Task: estimate the r2SCAN Berry phase and orbital centroids result for C/O/Be co-doped hBN (C on B sites (0,0), (1,0), (1,1) and N sites (0,-1), (0,0), (1,1), O on N site (2,1), Be on B site (1,-1)) at a strain of (+3, −1)%.
Answer: Δμ 3.45 D